Within DFT (PBEsol), a (0001) thin film of CoPd (around 8 Å thick, {111} surface in the parent cubic setting, substitutional Ru on the outermost Pd sites) is found to have a mean distance to the nearest neighbour of 2.483 Å, a height between the outermost atoms of 5.903 Å and a distance from a replaced site to the nearest atom of the rest of the film of 2.483 Å.

Ra2ScSbO6 [Fm-3m] was studied in Hartree-Fock, where its theoretical band gap equals 14.08 eV.